Computed values

r2SCAN + T-matrix and Boltzmann transport predicts that a Nb-on-C substitution (NbC) in 4H-SiC (4H structure, niobium relaxes away from the quasi-cubic carbon site, net charge +1, ignoring scattering by free carriers, mean over all directions) (remark: this method missed its lab check on dopants that give free carriers; the defect's scattering is probably a little low) has a lattice thermal conductivity at 300 K (1e17 defects/cm³) of 425 W/(m K), a lattice thermal conductivity at 300 K (1e18 defects/cm³) of 397 W/(m K), a lattice thermal conductivity at 300 K (1e19 defects/cm³) of 284 W/(m K) and a lattice thermal conductivity at 300 K (1e20 defects/cm³) of 132 W/(m K).